Simulation summary

orthorhombic TlCaIBr₂ (Pnma) by r2SCAN+rVV10 -> heat of formation -1.64 eV/atom
orthorhombic Re₆SiB₂ (Pbcn) by DFT (r2SCAN) -> heat of formation -0.13 eV/atom
orthorhombic Sr-Mg-Al compound SrMgAl (Imm2) by DFT (r2SCAN) -> heat of formation -0.15 eV/atom
tetragonal thallium chromium chloride TlCrCl₃ (I4/m) by DFT-PBE -> heat of formation -1.04 eV/atom